| Crystal | System | Method | Remark | Final-state energy relative to the isolated neutral site and gas-phase H₂ [eV] |
|---|---|---|---|---|
| O vacancy near the amorphous-Al₂O₃/bixbyite-In₂O₃(001) interface | 1.9 Å into the amorphous Al2O3 from interface 1, total charge 0, reaction: the O vacancy + H2 → 2 H on its cations | r2SCAN | one path at one site in one model; not checked against measurements | -0.23 |
| an O vacancy near the interface of amorphous Al2O3 on amorphous In3GaZn2O8 | 5.2 Å into the amorphous Al2O3 from interface 1, total charge 0, reaction: the O vacancy + H2 → 2 H on its cations | r²SCAN+rVV10 | one path at one site in one model; may include a change elsewhere in the stack; not checked against measurements | -0.81 |